the aqueous cleavage of the Si-H bond of SiH(SiH3)(OH)-H (a cluster model of silicon) by HF2⁻, 3 further explicit waters, etchant at 1 mol/L, associative path; ωB97M-V/C-PCM//B3LYP-D4 (remark: this method missed its lab check; the change with temperature is unreliable); log10 of the Eyring rate per bond in s⁻¹ (80 °C, 1 mol/L of etchant): 2.8
aqueous cleavage of the Ge-O bond of Ge(GeH3)2(OH)-OGeH3 (a cluster model of germanium's native oxide) by acid hydrolysis with H3O⁺, associative attack at 1 molar etchant, with 3 more water molecules included explicitly; LC-ωPBE-D3(BJ)/SMD//B3LYP-D4 (remark: this method missed its lab check; the change with temperature is unreliable); log10 of the Eyring rate per bond in s⁻¹ (80 °C, 1 mol/L of etchant): 5.8; log10 of the Eyring rate per bond in s⁻¹ (160 °C, 1 mol/L of etchant): 5.3
Sc-N bond breaking by HF2⁻(aq) in ScN modeled as a ScF2(H2O)-NHSc(OH)2(H2O) cluster, 3 additional explicit water molecules, 1 M etchant, pathway in which the metal first binds the incoming group; PBE0-D3(BJ)/SMD//B3LYP-D4 (remark: this method missed its lab check; the change with temperature is unreliable; the metal has fewer neighbors than in many solids, so may react far more easily than its film; the metal may hold too few waters; ωB97M-V's barriers on metals are below measured ones; forms with a further bridge, which can be much lower, were left out); log10 of the Eyring rate per bond in s⁻¹ (80 °C, 1 mol/L of etchant): 7.4
Si–N bond cleavage in the silicon nitride cluster model Si(NH2)(OH)2-N(SiH3)2 by F⁻ with NH4⁺ in aqueous solution, 3 more waters included explicitly, 1 mol dm⁻³ etchant with its components already associated, proceeds associatively; PBE0-D3(BJ)/SMD//B3LYP-D4 (remark: this method missed its lab check; the change with temperature is unreliable; ωB97M-V's Si-N barriers are far below those from measured etch rates); log10 of the Eyring rate per bond in s⁻¹ (80 °C, 1 mol/L of preassociated etchant): 4.2